Calculated properties

Task: estimate the r2SCAN result for trigonal Sr3Cu2RuO9 (space group P-3m1).
Answer: G 74.9 GPa, E 194 GPa, Poisson's coefficient ν 0.29, crystallographic density D_x 6.02 g/cc, incompressibility K 155 GPa and universal elastic anisotropy (A_U) 0.19

Q: What does r2SCAN give for orthorhombic La4Rh3Cu (space group Pmm2)?
A: The ε_1 at 633 nm is 0.76 and the dielectric loss factor ε″ at 633 nm wavelength is 24.

Task: estimate the r2SCAN result for cubic FeNiIrGa (space group F-43m).
Answer: N(E_F) with SOC 0.83 per eV per atom

Task: estimate the r2SCAN result for CaRuIrAs2 (space group I-4m2).
Answer: unscreened Drude plasma frequency ħω_p 3.92 eV, energy of the lowest plasmon mode 19.41 eV, opaque-surface solar absorptance α_sol 50 %, visible light transmittance of a 10 nm film 31 %, bandwidth of hyperbolic dispersion 0.00 eV and mean ε2 over 800–2500 nm (interband only, no Drude term) 18